{"formula": "MgCdS2", "sg": "P-4m2", "case": "+3% biaxial strain in the (001) plane", "xc": "PBEsol", "cell parameter a [angstrom]": 4.195, "c [angstrom]": 5.419, "ρ [g/cm³]": 3.497, "average nearest-neighbor distance ⟨dNN⟩ [angstrom]": 2.478, "shortest S nearest-neighbour distance [angstrom]": 2.459, "largest S–ligand distance in the first coordination shell [angstrom]": 2.537}
{"formula": "trigonal CSi", "sg": "P3m1, no. 156", "case": "+0.75% biaxial strain in the (0001) plane", "xc": "PBEsol", "cell parameter a [angstrom]": 3.104, "c [angstrom]": 7.819, "ρ [g/cm³]": 3.062, "average nearest-neighbor distance ⟨dNN⟩ [angstrom]": 1.800, "shortest C nearest-neighbour distance [angstrom]": 1.608, "largest C–ligand distance in the first coordination shell [angstrom]": 1.900, "lab value": "unstrained CSi (4-layer polytype, P63mc): density = 3.2 g/cm³ (ceramic, sintered, mixed 4H/6H, powder with 1.69 wt% O)"}